First-principles data

Calculations on MgHgSeTe (space group Pmm2) with DFT (LDA) yield a softest optical mode frequency at q = 0 (negative if unstable) of 24.87 1/cm.
With PET-OMat-S (machine-learned potential), we obtain for FeSi (space group P213) (on the lattice of RuSi) a softest optical mode frequency at q = 0 (negative if unstable) of 157.7 1/cm.
With DFT (PBEsol), we obtain for AlBN2 (space group P-4m2) (-3.6% biaxial strain in the (001) plane) a softest optical mode frequency at q = 0 (negative if unstable) of 412.6 1/cm, an orientationally averaged electronic relative permittivity εr,∞ of 4.886, a mean long-wavelength refractive index of 2.211 and a ne − no of 0.057.
With PET-OMAD-S (machine-learned potential), we obtain for ordered Zr0.5Ti0.5H (space group Pmmm) a softest optical mode frequency at q = 0 (negative if unstable) of 162.0 1/cm.
With rVV10, we obtain for ordered GeS0.25Se0.5Te0.25 (space group Pm) (+1.5% biaxial strain in the (001) plane) a softest optical mode frequency at q = 0 (negative if unstable) of 23.35 1/cm.
Calculations on Si3SrZn (space group I4mm) (on the lattice of SrAuSi3) with DFT (PBE) yield a softest optical mode frequency at q = 0 (negative if unstable) of 105.2 1/cm.
Calculations on Al3AsP2 (space group P3m1) with PET-MAD-S 1.6 (machine-learned potential) yield a softest optical mode frequency at q = 0 (negative if unstable) of 79.43 1/cm.
Calculations on antifluorite Li2Se with DFT (PBE) yield a softest optical mode frequency at q = 0 (negative if unstable) of 272.4 1/cm, an orientationally averaged electronic relative permittivity εr,∞ of 4.348, a mean long-wavelength refractive index of 2.085 and a ne − no of 0.000.
Calculations on HfZr2NbSi4 (space group Pmmm) with PET-MAD-S 1.6 (machine-learned potential) yield a softest optical mode frequency at q = 0 (negative if unstable) of -103.6 1/cm.
Calculations on ε-H2Hf with DFT (r2SCAN) yield a softest optical mode frequency at q = 0 (negative if unstable) of 1019 1/cm.
Calculations on rhombohedral BaO3Ti (space group R3m) (+1% biaxial strain in the (0001) plane) with DFT (PBE) yield a softest optical mode frequency at q = 0 (negative if unstable) of 146.4 1/cm, an orientationally averaged electronic relative permittivity εr,∞ of 5.408, a mean long-wavelength refractive index of 2.326 and a ne − no of -0.166. In experiments on BaO3Ti (phase not stated), the size of the birefringence is 0.061 (single crystal, at 546 nm, melt-grown, ferroelectric phase). In experiments on unstrained BaO3Ti (P4mm), the electronic permittivity is 5.4. In experiments on unstrained BaO3Ti (perovskite), the refractive index is 2.4 (single crystal, n0).
With GFN1-xTB (tight binding), we obtain for MoSSe (space group P-6m2) (at 3 GPa) (remark: doubtful: it relaxed to a cell whose proportions differ from the given one's by over 8%) a softest optical mode frequency at q = 0 (negative if unstable) of 28.35 1/cm.
Calculations on ordered Si0.5Ge0.5 (space group P3m1) (+1.5% uniaxial strain along [0001], other dimensions held) with GFN1-xTB (tight binding) yield a softest optical mode frequency at q = 0 (negative if unstable) of 38.97 1/cm.
Calculations on Cl6Cu2Re (space group R-3) with rVV10 (remark: not the ground state) yield a softest optical mode frequency at q = 0 (negative if unstable) of 55.31 1/cm.
With GFN1-xTB (tight binding), we obtain for beta-Sn (space group I41/amd) a softest optical mode frequency at q = 0 (negative if unstable) of -56.48 1/cm.
With GFN1-xTB (tight binding), we obtain for B5N3P2 (space group R3m) a softest optical mode frequency at q = 0 (negative if unstable) of 166.3 1/cm.